First-principles data

| formula | system | functional | remark | min. d(Ru–Rh), adsorbate Ru to surface Rh [Å] | min. d(C–Rh), adsorbate C to surface Rh [Å] | min. d(H–Rh), adsorbate H to surface Rh [Å] | largest Ru-C bond length change upon adsorption [Å] | largest C-C bond length change upon adsorption [Å] | largest C-H bond length change upon adsorption [Å] |
|---|---|---|---|---|---|---|---|---|---|
| ruthenocene on clean Rh(111) | adsorbed as the whole molecule, 1.01 per square nanometre | r2SCAN+rVV10 | partly dissociated, with a bond stretched by over 18%; at best metastable, as a reacted form is lower in r2SCAN+rVV10 | 2.46 | 2.11 | 1.92 | 1.639 | 0.060 | 0.055 |